Simulation summary

half-Heusler LiMgSb was studied in r2SCAN+rVV10, where its net magnetization equals 0.0 μ_B/atom.

K4BeSb2 [R-3m] was studied in r2SCAN+rVV10, where its net magnetization equals 0.0 μ_B/atom.

OsBi2 [Pnnm] was studied in HSE06, where its net magnetization equals 0.0 μ_B/atom.

Mo3Ir [Pm-3n] was studied in r2SCAN, where its net magnetization equals 0.0 μ_B/atom.

Rb2GeF6 [P-3m1] was studied in r2SCAN, where its net magnetization equals 0.0 μ_B/atom.

Within r2SCAN, BaPtAl3 [I4mm] is found to have a net magnetization of 0.0 μ_B/atom.

Within r2SCAN+rVV10, Na2SnF6 [P42/mnm] is found to have a net magnetization of 0.0 μ_B/atom.

Within r2SCAN, KNaO [P4/nmm] is found to have a net magnetization of 0.0 μ_B/atom.

Within r2SCAN, antiperovskite Ce3AlN (remark: the magnetic order is undecided) is found to have a net magnetization of 0.5 μ_B/atom.

Within r2SCAN, ZrBeSi [P6_3/mmc] is found to have a net magnetization of 0.0 μ_B/atom.

CaCeHg2 [Fm-3m] was studied in r2SCAN, where its net magnetization equals 0.0 μ_B/atom.

Cs2TlAlF6 [Fm-3m] was studied in r2SCAN, where its net magnetization equals 0.0 μ_B/atom.

K3GaF6 [Fm-3m] was studied in r2SCAN, where its net magnetization equals 0.0 μ_B/atom.

Within r2SCAN, Cr3GaN [P-4m2] is found to have a net magnetization of 0.0 μ_B/atom.

Within r2SCAN, NaLiCdSe2 [P3m1] is found to have a net magnetization of 0.0 μ_B/atom.

SrNiH3 [Pm-3m] was studied in r2SCAN, where its net magnetization equals 0.0 μ_B/atom.